ZrNbN2 (#123) ([110]–[001] shear strain: +3.38%) was studied in rMS-RPBEl, where its density of states within about 0.2 eV of the Fermi level equals 0.445 states/eV per atom, its mean Fermi velocity equals 8.297 10⁵ m/s, its energy relative to the unstrained cell equals 4.038 meV/atom and its shear stress equals 3.523 GPa.

Within PET-OMAD-S (machine-learned potential), ordered In0.25Ga0.75As (#38) is found to have a highest zone-centre vibration of the computed cell of 262.1 cm⁻¹ and an energy of mixing from InAs and GaAs in the P42/mnm structure of 15.70 meV/atom.

Within DFT-PBEsol, TaMoRu3Ir3 (#187) is found to have an elastic constant C33 of 663.7 GPa, an elastic constant C44 of 183.3 GPa, a Poisson's ratio (Hill average) of 0.260, a longitudinal speed of sound in a polycrystal of 5.969 km/s, a transverse speed of sound in a polycrystal of 3.400 km/s and an elastic Debye temperature of 464.4 K.

Within DFT-HSE06, MoPt3 (#123) is found to have a volume of 15.0 Å³ per atom.